First-principles data

Task: estimate the ωB97M-V/SMD//B3LYP-D4 result for the aqueous cleavage of the Si-O bond of SiF2-O in the ring SiF2O(SiH2O) (a cluster model of strained SiO2) by acid hydrolysis with H3O⁺ (3 further explicit waters, etchant at 1 mol/L, associative path) (remark: this method missed its lab check; rough, as its top isn't a saddle; probably too high, as the hydronium must stay beside the bond).
Answer: gas-phase electronic part of the Gibbs energy barrier at 25 °C -46.8 kJ/mol, continuum solvation part of the Gibbs energy barrier at 25 °C 27.2 kJ/mol, zero-point part of the Gibbs energy barrier at 25 °C 6.1 kJ/mol, thermal enthalpy part of the Gibbs energy barrier at 25 °C -0.2 kJ/mol and entropic (-TΔS) part of the Gibbs energy barrier at 25 °C 50.9 kJ/mol

Q: What does ωB97M-V/SMD//B3LYP-D4 give for the aqueous cleavage of the B-O bond of B(OH)2-OSi(OH)3 (a cluster model of borosilicate glass) by HF with acetic acid (3 further explicit waters, etchant at 1 mol/L, its parts already together, associative path) (remark: this method missed its lab check)?
A: The gas-phase electronic part of the Gibbs energy barrier at 25 °C is -47.2 kJ/mol, the continuum solvation part of the Gibbs energy barrier at 25 °C is 17.2 kJ/mol, the zero-point part of the Gibbs energy barrier at 25 °C is 9.7 kJ/mol, the thermal enthalpy part of the Gibbs energy barrier at 25 °C is -3.0 kJ/mol and the entropic (-TΔS) part of the Gibbs energy barrier at 25 °C is 63.7 kJ/mol.

Q: What does ωB97M-V/SMD//B3LYP-D4 give for HF2⁻-induced Si–C bond scission in SiF3–CH3 (low-k OSG cluster model) in aqueous solution (no further explicit waters, etchant at 1 mol/L, associative path) (remark: this method missed its lab check; with so few waters the separated reactants lie too high, so the etchant seems too reactive)?
A: The gas-phase electronic part of the Gibbs energy barrier at 25 °C is 140.8 kJ/mol, the continuum solvation part of the Gibbs energy barrier at 25 °C is -24.8 kJ/mol, the zero-point part of the Gibbs energy barrier at 25 °C is -8.1 kJ/mol, the thermal enthalpy part of the Gibbs energy barrier at 25 °C is -3.3 kJ/mol and the entropic (-TΔS) part of the Gibbs energy barrier at 25 °C is 9.5 kJ/mol.

Q: What does ωB97M-V/SMD//B3LYP-D4 give for the aqueous cleavage of the In-O bond of [In(OH)3-OSi(OH)3]⁻ (a cluster model of a silicate of In) by HF with H3O⁺ (3 further explicit waters, etchant at 1 mol/L, its parts already together, a path on which the metal first binds the new group) (remark: this method missed its lab check; the metal has fewer neighbors than in many solids, so may react far more easily than its film; the metal may hold too few waters; ωB97M-V's barriers on metals are below measured ones; forms with a further bridge, which can be much lower, were left out)?
A: The gas-phase electronic part of the Gibbs energy barrier at 25 °C is 29.3 kJ/mol, the continuum solvation part of the Gibbs energy barrier at 25 °C is 11.4 kJ/mol, the zero-point part of the Gibbs energy barrier at 25 °C is -5.0 kJ/mol, the thermal enthalpy part of the Gibbs energy barrier at 25 °C is -1.3 kJ/mol and the entropic (-TΔS) part of the Gibbs energy barrier at 25 °C is 2.1 kJ/mol.

Task: estimate the ωB97M-V/SMD//B3LYP-D4 result for the aqueous cleavage of the Ge-O bond of Ge(OH)3-OSiH3 (a cluster model of SiGe's oxide) by HF2⁻ (3 further explicit waters, etchant at 1 mol/L, associative path) (remark: this method missed its lab check).
Answer: gas-phase electronic part of the Gibbs energy barrier at 25 °C -122.5 kJ/mol, continuum solvation part of the Gibbs energy barrier at 25 °C 81.8 kJ/mol, zero-point part of the Gibbs energy barrier at 25 °C 14.7 kJ/mol, thermal enthalpy part of the Gibbs energy barrier at 25 °C -2.6 kJ/mol and entropic (-TΔS) part of the Gibbs energy barrier at 25 °C 61.7 kJ/mol

Task: estimate the ωB97M-V/SMD//B3LYP-D4 result for the reaction of the F⁻ anion with the silicon nitride model compound Si(NHSiH3)2(OH)-NHSiH3 to break the Si–N bond under aqueous conditions (3 further explicit waters, etchant at 1 mol/L, associative path) (remark: this method missed its lab check; ωB97M-V's Si-N barriers are far below those from measured etch rates).
Answer: gas-phase electronic part of the Gibbs energy barrier at 25 °C -83.6 kJ/mol, continuum solvation part of the Gibbs energy barrier at 25 °C 64.8 kJ/mol, zero-point part of the Gibbs energy barrier at 25 °C 17.8 kJ/mol, thermal enthalpy part of the Gibbs energy barrier at 25 °C -6.5 kJ/mol and entropic (-TΔS) part of the Gibbs energy barrier at 25 °C 72.5 kJ/mol

Task: estimate the ωB97M-V/SMD//B3LYP-D4 result for the reaction of the F⁻ anion with the silicon nitride model compound Si(NH2)(OH)2-NHSiH3 to break the Si–N bond under aqueous conditions (3 further explicit waters, etchant at 1 mol/L, associative path) (remark: this method missed its lab check; ωB97M-V's Si-N barriers are far below those from measured etch rates).
Answer: gas-phase electronic part of the Gibbs energy barrier at 25 °C -69.2 kJ/mol, continuum solvation part of the Gibbs energy barrier at 25 °C 62.1 kJ/mol, zero-point part of the Gibbs energy barrier at 25 °C 10.5 kJ/mol, thermal enthalpy part of the Gibbs energy barrier at 25 °C -8.7 kJ/mol and entropic (-TΔS) part of the Gibbs energy barrier at 25 °C 74.6 kJ/mol

Task: estimate the ωB97M-V/SMD//B3LYP-D4 result for the aqueous cleavage of the Si-Si bond of SiHF-Si on an edge of a ten-atom cage cut from silicon and capped with H, as on a (100) face (a cluster model of silicon) by OH⁻ (3 further explicit waters, etchant at 1 mol/L, associative path) (remark: this method missed its lab check; rough, as its top isn't a saddle).
Answer: gas-phase electronic part of the Gibbs energy barrier at 25 °C -96.7 kJ/mol, continuum solvation part of the Gibbs energy barrier at 25 °C 65.9 kJ/mol, zero-point part of the Gibbs energy barrier at 25 °C 10.8 kJ/mol, thermal enthalpy part of the Gibbs energy barrier at 25 °C -0.7 kJ/mol and entropic (-TΔS) part of the Gibbs energy barrier at 25 °C 58.2 kJ/mol

Q: What does ωB97M-V/SMD//B3LYP-D4 give for the aqueous cleavage of the Si-H bond of Si(OSiH3)(SiH3)2-H (a cluster model of silicon's native oxide) by F⁻ (3 further explicit waters, etchant at 1 mol/L, associative path) (remark: this method missed its lab check)?
A: The gas-phase electronic part of the Gibbs energy barrier at 25 °C is -33.5 kJ/mol, the continuum solvation part of the Gibbs energy barrier at 25 °C is 63.0 kJ/mol, the zero-point part of the Gibbs energy barrier at 25 °C is -1.1 kJ/mol, the thermal enthalpy part of the Gibbs energy barrier at 25 °C is -3.1 kJ/mol and the entropic (-TΔS) part of the Gibbs energy barrier at 25 °C is 63.2 kJ/mol.

Task: estimate the ωB97M-V/SMD//B3LYP-D4 result for the aqueous cleavage of the Si-Si bond of SiH(OSiH3)(SiH3)-SiH3 (a cluster model of silicon's native oxide) by OH⁻ (3 further explicit waters, etchant at 1 mol/L, associative path) (remark: this method missed its lab check; rough, as its top isn't a saddle).
Answer: gas-phase electronic part of the Gibbs energy barrier at 25 °C -33.4 kJ/mol, continuum solvation part of the Gibbs energy barrier at 25 °C 8.9 kJ/mol, zero-point part of the Gibbs energy barrier at 25 °C 7.5 kJ/mol, thermal enthalpy part of the Gibbs energy barrier at 25 °C 1.9 kJ/mol and entropic (-TΔS) part of the Gibbs energy barrier at 25 °C 48.3 kJ/mol

Task: estimate the ωB97M-V/SMD//B3LYP-D4 result for aqueous Ga-Sb scission with HCl as the etching species (GaCl2(H2O)-SbH2 cluster for GaSb) (3 further explicit waters, etchant at 1 mol/L, its parts already together, a path on which the metal first binds the new group) (remark: this method missed its lab check; the metal has fewer neighbors than in many solids, so may react far more easily than its film; the metal may hold too few waters; ωB97M-V's barriers on metals are below measured ones).
Answer: gas-phase electronic part of the Gibbs energy barrier at 25 °C 105.2 kJ/mol, continuum solvation part of the Gibbs energy barrier at 25 °C -23.4 kJ/mol, zero-point part of the Gibbs energy barrier at 25 °C -12.2 kJ/mol, thermal enthalpy part of the Gibbs energy barrier at 25 °C -1.4 kJ/mol and entropic (-TΔS) part of the Gibbs energy barrier at 25 °C 2.2 kJ/mol

Task: estimate the ωB97M-V/SMD//B3LYP-D4 result for Y silicate Y-O bond cleavage by HCl (Y(OH)2(H2O)-OSi(OH)3 cluster, water as solvent) (3 further explicit waters, etchant at 1 mol/L, its parts already together, a path on which the metal first binds the new group) (remark: this method missed its lab check; the metal has fewer neighbors than in many solids, so may react far more easily than its film; the metal may hold too few waters; ωB97M-V's barriers on metals are below measured ones; forms with a further bridge, which can be much lower, were left out).
Answer: gas-phase electronic part of the Gibbs energy barrier at 25 °C -1.3 kJ/mol, continuum solvation part of the Gibbs energy barrier at 25 °C 36.4 kJ/mol, zero-point part of the Gibbs energy barrier at 25 °C -1.3 kJ/mol, thermal enthalpy part of the Gibbs energy barrier at 25 °C -4.6 kJ/mol and entropic (-TΔS) part of the Gibbs energy barrier at 25 °C 9.9 kJ/mol